Calculated properties

monolayer Al₂SeTe₂ in the α-In₂Se₃ structure with atomic sequence Se–Al–Te–Al–Te from bottom to top, the polar form is the one with its fourfold metal below, in a form with sixfold metals and the middle anion centred (AbCaB), on its own relaxed lattice / GGA-PBEsol (remark: not checked against measurements; rough, as the gap is nearly or fully closed; the gap closes away from the polar form, so it's sensitive to the k-mesh) / energy relative to the polar form -16.03 meV per 5-atom cell
free-standing monolayer 1T-PtSe₂ with one Pt vacancy and one adsorbed Re atom, where it lands from below / r²SCAN+rVV10 / Bader charge of Re 0.97 e / Hirshfeld moment of Re 2.12 μB / net spin moment 3 μB / shortest Re-Se distance 2.43 Å
the reaction Co(acac)2* → Co(acac)* + acac* on Co/Si-terminated CoSi(100) precovered with 1.9 acac per nm², 1.56 nm² cell, acac: acetylacetonate / harmonic transition-state theory on optB88-vdW//rev-vdW-DF2 (remark: the same calculation in rev-vdW-DF2 missed its lab check on clean surfaces' barriers; a lower path may have been missed; only an estimate, as no saddle converged; may be too fast, as any rise to the separated fragments isn't counted) / log10 of the forward rate constant in s⁻¹ (200 °C) -13.3 / log10 of the forward rate constant in s⁻¹ (300 °C) -8.9 / log10 of the forward rate constant in s⁻¹ (400 °C) -5.8 / log10 of the reaction probability per collision from the gas (300 °C, if the layer doesn't block it) -17.0
the gas-phase dissociation Ti(NH2)3(NMe2) → Ti(NH2)3 + NMe2 / CCSD(T)//ωB97X-D3(BJ) (remark: not checked against measurements) / bond dissociation energy at 0 K 3.47 eV
intermetallic NbAl₃ (I4/mmm), sodium dopant on a niobium site (NaNb) / r2SCAN meta-GGA (remark: not checked against measurements) / solution energy (against bulk Na and bulk Nb) 3.38 eV
amorphous In-Ga oxide (In:Ga = 1:5), Ga atom (bonded to 5 O; 3.00 Å from the defect) at interstitial H (charge -1; as H on metal; nearest metals Ga at 1.6 Å, Ga at 2.1 Å, In at 2.9 Å, Ga at 3.0 Å and Ga at 3.0 Å) / r2SCAN meta-GGA (remark: such values missed their lab check; a learned potential made the glass; usually not the lowest form at this charge) / quadrupole coupling C_Q of ⁷¹Ga -12.0 MHz / field-gradient asymmetry η 0.54
polar orthorhombic (Pca21) HfO2 with Sr on 6.25% of the cation sites and Ta on 12.5% of the cation sites, stress-free, one quasi-random Hf26Ta4Sr2O64 cell, lowest unconstrained path found for polarization reversal in 32 formula units / r²SCAN+rVV10 (remark: not checked against measurements; the saddle is unconfirmed) / switching barrier 35.1 meV per formula unit
adjacent Nb_Mo–P_S complex in free-standing monolayer 2H-MoS₂ / rev-vdW-DF2 / most stable charge with Fermi level in mid gap -1 e
diamond-cubic Ge (Fd-3m), Nb on Ge's site, with the pure elements as reservoirs / r²SCAN with HSE06 band edges (remark: an unsure finite-size correction; not checked against measurements) / formation energy with Fermi level in mid gap 2.42 eV / most stable charge with Fermi level in mid gap -1 e
β-Si₃N₄(0001) functionalized with NH₂ at 6.0/nm² and NH at 6.0/nm², band of the rock of CH3 bonded to N (the 3rd highest in wavenumber of 3 such; 2 modes per cell) at the reacting site after the step N-Hf(NH2)(NMe2)2* + NH3 → N-Hf(NH2)2(NMe2)* + HNMe2 (earlier: Hf(NMe2)4 binds at N-H and loses NMe2 as HNMe2, then NH3 replaces the grafted group's NMe2 with NH2, releasing HNMe2), 1.5 nm² cell / r²SCAN+rVV10 (remark: not checked against measurements; the product may have lower forms) / infrared intensity (per cell, field normal to the surface) 0.2 km/mol
aqueous scission of the hafnium–oxygen bond in Hf(OH)F₂-OHf(OH)₃ (a molecular model for HfO₂) by HF in the presence of H₃O⁺, 3 further explicit waters, etchant at 1 mol/L, its parts already together, a path on which the metal first binds the new group / ωB97M-V/C-PCM//B3LYP-D4 (remark: this method missed its lab check; a structure keeps a stray imaginary mode; includes the metal's uptake of water; the metal may hold too few waters; forms with a further bridge, which can be much lower, were left out) / Gibbs energy of the first transition state relative to the separated reactants (Hf-F forms, 25 °C) -190.6 kJ/mol
MgO (Fm-3m), B on Mg's site next to N on O's site, charge -1, spin 1/2, about Cs symmetry, nucleus: O with 5 Mg at 1.97 to 2.08 Å, 2.4 Å from the atom with the most spin, mean of 2 alike / HSE06 hybrid DFT (remark: this charge is never the stable one) / isotropic ¹⁷O hyperfine coupling a -54.1 MHz / axial ¹⁷O hyperfine coupling b (A∥ = a + 2b) -5.85 MHz / quadrupole coupling eQVzz/h of ¹⁷O 0.88 MHz / field-gradient asymmetry η 0.54 / net spin on the atom (in its Voronoi cell) 0.044 electrons / net s spin on the atom (in its PAW sphere) 0.006 electrons
the reaction AlCl3* → AlCl2* + Cl* on Al/Ir-terminated IrAl(110) precovered with 7.8 Cl per nm², 1.02 nm² cell / r²SCAN+rVV10//rev-vdW-DF2 (remark: the same calculation in rev-vdW-DF2 missed its lab check on clean surfaces' barriers; an adsorbed state may be short-lived; it may split as it lands; the layer rearranges into a higher form than its reference, and a lower one may exist; only an estimate, as no saddle converged; the reactant is unbound in this method, so this means little) / activation barrier from the adsorbed reactant 0.43 eV
SiO₂(101) (α-cristobalite, 4.9 single silanols/nm²), band of the Mo-O stretch of O bonded to Mo (the higher in wavenumber of 2 such; one mode per cell) at the reacting site after the step O-SiMe3* + MoO2Cl2 → O-MoO2Cl* + SiMe3Cl (earlier: SiMe3(NMe2) binds at O-H and loses NMe2 as HNMe2), 1.6 nm² cell / rev-vdW-DF2 (remark: the product may have lower forms) / mean length of the stretching bonds 1.687 Å
reaction of SiHCl₃ with HBr to form SiHBrCl₂ and HCl in the gas phase / PW6B95-D3(BJ)//ωB97X-D3(BJ) / reaction enthalpy at 298 K 6.1 kJ/mol
interphase-boundary diffusion of Mo along coincidence-matched Rh(111)/Al-terminated α-Al₂O₃(0001), matched at 3:1 surface cells, rotated by 30°, Al2O3 strained by -2.2% and -2.2% / GGA-PBEsol (remark: the same calculation in r2SCAN missed its lab check; an idealized interface; the cell's two interfaces act on each other across the thin layer) / migration barrier of the pair of substitutional Mo and a vacancy on Rh sites (along [-101]) 2.00 eV / migration barrier of the pair of substitutional Mo and a vacancy on Rh sites (along [1-21]) 2.00 eV
rhombohedral perovskite LaAlO₃, silicon dopant on an oxygen site (SiO), with the pure elements as reservoirs / HSE06 hybrid DFT (remark: not converged with the cell's size; not checked against measurements) / formation energy with Fermi level at valence band top (charge -2) 20.71 eV
cubic Y₂O₃, nitrogen-vacancy pair (NO–VY), charge +2, on the Y site with 6 O at 2.25 to 2.33 Å, atom: O with 1 N at 1.27 Å and 3 Y at 2.53 to 2.83 Å, 1.3 Å from the defect / r²SCAN ΔSCF (remark: such values missed their lab check) / initial-state part of the O 1s shift (relative to the perfect crystal) 4.61 eV
amorphous-phase ZrF₄, reaction Zr* + F* + Zn(C2H5)2(g) → Zr(C2H5)* + ZnF(C2H5)(g) at a top Zr atom (originally bonded to 6 F), 1.39 nm² cell / rev-vdW-DF2//r²SCAN+rVV10 (remark: not checked against measurements; one site of one small amorphous model) / reaction energy of the ligand's uptake 0.97 eV
CdTe (space group F-43m) doped with 2.3×10²⁰ cm⁻³ Na occupying 1.56% of the Cd sublattice, periodic array of neutral dopants, at the undoped r2SCAN+rVV10 lattice, no spin-orbit coupling / LAK on r²SCAN geometries (remark: not checked against measurements) / Fermi level below the valence band edge (undoped host with as many holes in rigid bands) 0.080 eV / density of states at the Fermi level (undoped host with as many holes in rigid bands) 4.3e+21 per eV per cm³
N_O near the a-SiO₂/a-InGaZnO₄ interface, 6.5 Å into the amorphous InGaZnO4 from interface 1 / r2SCAN meta-GGA (remark: one site in one model; a metastable level in HSE06; the glass itself may hold the carrier; the same calculation in HSE06 missed its lab check) / transition level above valence band of amorphous InGaZnO4 (0/-1) 0.92 eV
reaction Ni(tmeda)(CH3)Cl* + H* → Ni(tmeda)Cl* + CH4* on Al-terminated NiAl(100), tmeda: tetramethylethylenediamine / rev-vdW-DF2 (remark: this method missed its lab check; a bond is so stretched that an adsorbate may be little more than its pieces) / activation barrier from the separately adsorbed reactants 1.10 eV
ordered Hf₀.₅Zr₀.₅O₂ (Pc), tungsten-vacancy pair (WHf–VHf), polar orthorhombic phase, Hf and Zr in alternate (001) planes, charge -3, spin 1/2, about C1 symmetry, nucleus: Zr with 7 O at 1.94 to 2.46 Å, 3.87 Å from the atom with the most spin / HSE06 hybrid DFT (remark: hardly checked against measurements for such a metal; the isotropic part is numerically unsure by about 3 MHz; the isotropic part lacks core polarization) / isotropic ⁹¹Zr hyperfine coupling a -5.73 MHz
adsorbate-free bixbyite In₂O₃(111), etch step CCl4(g) → CCl3 (near the surface, with no covalent bond to it) + Cl (on 2 In), where the CCl3 is held as a cation (CCl4 breaking its C-Cl bond), 1.78 nm² cell / RPBE//r²SCAN+rVV10 (remark: not checked against measurements) / activation barrier (from the adsorbed state) 0.47 eV / transition-state energy (relative to the separated reactants) 0.73 eV / reverse barrier 0.23 eV / overall barrier (largest rise from any state to a later one) 0.73 eV
tetragonal P42/nmc Hf₀.₅Zr₀.₅O₂ co-doped with Sc on 6.25% of cation sites and Cl on 3.12% of anion sites, stress-free, one quasi-random Hf15Zr15Sc2O62Cl2 cell / HSE06 on r²SCAN+rVV10 geometries (remark: the same calculation in r2SCAN+rVV10 missed its lab check; the tetragonal cell is distorted, and is tetragonal only on average) / energy relative to the polar Pca21 phase 35.1 meV per formula unit
a-In–Ga–Zn–O with cation ratio In:Ga:Zn = 1:1:2, O atom (bonded to 1 In, 1 Ga and 2 Zn; 2.92 Å from the defect) at an O vacancy (charge +2; the missing O was bonded to 4 In; nearest metals In at 2.3 Å, In at 2.4 Å, In at 2.4 Å, Zn at 2.8 Å and In at 3.3 Å) / r2SCAN meta-GGA (remark: not checked against measurements; a learned potential made the glass; includes a lasting rearrangement of the glass; without the cell's charged background, about 0.2 eV higher per unit of positive charge; with the core hole its sign may differ) / initial-state O 1s binding-energy shift (relative to its element's mean in the defect-free film) 0.16 eV / initial-state O 1s binding-energy shift (relative to the same atom without the defect) 0.15 eV
zinc indium gallium oxide ZnInGaO₄ (R3m), lead dopant on an indium site (PbIn), ordered model, charge +1, no free-carrier scattering, 1e20 defects/cm³ / r²SCAN + T-matrix and Boltzmann transport (remark: this method missed its lab check on dopants that give free carriers; the real, disordered material conducts heat much less well) / mean phonon-defect scattering rate from the mass change alone (0.5 THz) 0.011 ns⁻¹ / mean phonon-defect scattering rate from the mass change alone (1 THz) 0.19 ns⁻¹ / mean phonon-defect scattering rate from the mass change alone (1.5 THz) 1.4 ns⁻¹ / mean phonon-defect scattering rate from the mass change alone (2 THz) 19 ns⁻¹ / mean phonon-defect scattering rate from the mass change alone (3 THz) 21 ns⁻¹ / mean phonon-defect scattering rate from the mass change alone (4 THz) 35 ns⁻¹
wurtzite GaN (P6₃mc), indium-lithium pair (InGa–LiGa), charge -2, atom: Li with 4 N at 2.00 to 2.04 Å, part of the defect / PBEsol ΔSCF on r²SCAN geometries (remark: such values missed their lab check, which had only other elements) / core-level Li 1s binding-energy shift (relative to Li on Ga's site at charge -2) -0.04 eV
*SiH₂Br → *SiH₂ + *Br on Mo₅Si₃(110) (Si-terminated) / optB88-vdW//rev-vdW-DF2 (remark: the same calculation in rev-vdW-DF2 missed its lab check) / activation barrier from the adsorbed reactant 0.76 eV
Ni at the Σ11 (332)[11̄0] symmetric tilt grain boundary of fcc Cu, one solute atom per 1.20 nm² / r2SCAN meta-GGA (remark: this method missed its lab check) / segregation energy from a substitutional site in bulk Cu (negative if bound) (most stable site) 0.00 eV
a-In–Ga–Zn–O with cation ratio In:Ga:Zn = 3:2:1, Zn atom (bonded to 4 O; 3.76 Å from the defect) at interstitial H (charge -1; as H on metal; nearest metals Ga at 1.6 Å, In at 2.3 Å, Zn at 2.7 Å, In at 2.8 Å and In at 3.3 Å) / HSE06 on r²SCAN geometries (remark: such values missed their lab check; a learned potential made the glass; usually not the lowest form at this charge) / quadrupole coupling C_Q of ⁶⁷Zn 46.2 MHz
zircon-type HfSiO₄, cobalt dopant on a hafnium site (CoHf), in its lowest form at each charge / HSE06 hybrid DFT (remark: the supercell may bias an open shell's anisotropy; not checked against measurements) / lowest principal value of the elastic dipole (positive if it expands the crystal) (charge 0) -7.6 eV / middle principal value of the elastic dipole (positive if it expands the crystal) (charge 0) -3.6 eV / highest principal value of the elastic dipole (positive if it expands the crystal) (charge 0) -0.2 eV